Computed values

| Formula | Space group | System | Theory | Remark | Result |
|---|---|---|---|---|---|
| NbGe2 | Pnma | - | MACE-MPA-0 (machine-learned potential) | - | V/N 17.2 Å3/atom |
| ordered CdS0.5Se0.5 | P-4m2, No. 115 | - | revPBE | - | lowest zone-center optical phonon frequency (negative if imaginary) 48.13 cm^-1 |
| Hf2GeSiO8 | I-4 | - | vdW-DF-cx | doubtful: it includes the strain energy of another functional's geometry | ΔH_f -3.02 eV atom⁻¹ |
| ordered Ba0.5Sr0.5HfO3 | P4/mmm, No. 123 | -1% uniaxial strain along [001] | r2SCAN | doubtful | harmonic mean of the directional hole effective masses 1.252 m₀ |